DFT results

formula; symmetry; case; functional; remark; atomic volume [A^3/atom]
Co3AgAl4; Im-3m, No. 229; -; MS-B86bl; doubtful; 13
Fe4PtNi; P6/mmm, No. 191; ε_biax = -2% in the (0001) plane; PET-OMat-S (machine-learned potential); -; 11